HfMo6S14Cl12 (space group #12); r2SCAN+D4; shear modulus G: 10 GPa; E-modulus: 27 GPa
GaAlAs2 (space group #26), face: (0 1 0); a search for surface states (r2SCAN); calculated energy range of the band gap covered by surface states: 0.08 eV; calculated intrusion of filled surface bands into the bulk gap: 0.00 eV; calculated extent of unoccupied surface states into the band gap: 0.08 eV
RaAc11Sb4Te8 (space group #47); r2SCAN+rVV10; cell volume per atom: 38 Å3/atom
Sc2O3 (space group Pna21), interstitial F; r2SCAN, against HSE06's band edges; donor level below the CBM: 4.19 eV; depth of the defect's deepest level from the nearer band edge: 1.81 eV; energy of the defect's acceptor level (E_VBM = 0): 1.81 eV
Y2NF (space group R-3m); r2SCAN meta-GGA; net magnetization: 0.0 μ_B/atom
(001) Mg2Pt3Bi surface (space group #129); r2SCAN meta-GGA (remark: on (001), S next to Bi, H to Pt); r2SCAN dissociative adsorption energy of H2S (adjacent fragments): -0.13 eV
Y2Bi4O8Te (space group #139); HSE06 with spin-orbit coupling; calculated energy band gap: 0.5 eV
(100) MgCdSn2As4 surface (space group #82); r2SCAN meta-GGA; surface formation energy: 0.7 J m-2
TiAl3-type Pd3In; r2SCAN+rVV10; net magnetization: 0.0 μ_B/atom
Ac3GeS2 (space group #51); r2SCAN meta-GGA; cell volume per atom: 31 Å3/atom
Hf4Ge2N3 (space group #194); r2SCAN meta-GGA; bulk modulus K: 183 GPa
Ti3O3N2 (space group Cmcm), neutral Ti vacancy, Ti-rich; r2SCAN meta-GGA; formation energy: 8.7 eV
Al3Mo8N16 (space group P2/m); r2SCAN meta-GGA; calculated density: 6.15 g/cm3; decomposition energy ΔE_d (compound minus competing phases): 234 meV per atom; cohesive energy per atom: 5.42 eV per atom; density of states at the Fermi level: 0.39 per eV per atom
TiWO2(PO4)2 (space group #4); r2SCAN+U; cell volume per atom: 13 Å3/atom
W3Te2S4 (space group #5); r2SCAN+rVV10; calculated density: 8.21 g/cm3; decomposition energy ΔE_d (compound minus competing phases): 28 meV per atom; cohesive energy per atom: 5.32 eV per atom
Ba2SnAs4 (space group I-42d); r2SCAN meta-GGA; formation energy per atom: -0.8 eV per atom
CsCuZnHfS4 (space group Ama2); r2SCAN+rVV10; bulk modulus K: 23 GPa
Sr2Ta2O7 (space group #63); G₀W₀@r2SCAN; quasi-particle gap from single-shot GW: 5.09 eV [experiment: band gap = 4.5 eV]
ScC (space group #62); r2SCAN meta-GGA; net magnetization: 0.0 μ_B/atom
CdBeSe2 (space group #92); a search for surface states (r2SCAN+rVV10); calculated extent of unoccupied surface states into the band gap: 0.00 eV; calculated intrusion of filled surface bands into the bulk gap: 0.00 eV; calculated energy range of the band gap covered by surface states: 0.00 eV
Pd5Cu12As6 (space group #157); r2SCAN meta-GGA; bulk modulus K: 128 GPa
Mg2InGaI6 (space group #11); r2SCAN+rVV10; shear modulus G: 10 GPa; E-modulus: 25 GPa
SrHf8C2N8 (space group #63); r2SCAN meta-GGA; net magnetization: 0.0 μ_B/atom
Ba10CuB5N12 (space group #84); r2SCAN meta-GGA; cell volume per atom: 20 Å3/atom
NaSr3SbO6 (space group #167), native sodium interstitial (Na_i); BEEF-vdW; E_bind (single Na interstitial): -2.28 eV; voltage for inserting one sodium atom: -2.28 V; partial atomic volume of a single added Na atom: 16.4 Å^3; change in total magnetic moment of the cell on adding one Na atom: 0.00 μB; initial Na insertion voltage: -2.28 V
Nb12InSnSi4C6 (space group #174); r2SCAN meta-GGA; net magnetization: 0.0 μ_B/atom
(111) NiCuZn2 surface (space group #123); r2SCAN meta-GGA (remark: on (111), next to Ni); r2SCAN activation energy for dissociation of adsorbed H2: 0.03 eV
KAgMgTe2 (space group I-4m2); r2SCAN+rVV10; bulk modulus K: 25 GPa
CdGa32Al3N36 (space group #143); r2SCAN meta-GGA; shear modulus G: 102 GPa; E-modulus: 261 GPa
SrLu2Ga2OS6 (space group P312); r2SCAN+rVV10; net magnetization: 0.0 μ_B/atom
VW3C4 (space group P63/mmc); r2SCAN meta-GGA; formation energy per atom: -0.2 eV per atom
Na5CuHf3Te3O18 (space group #2); HSE06 hybrid DFT; calculated energy band gap: 2.3 eV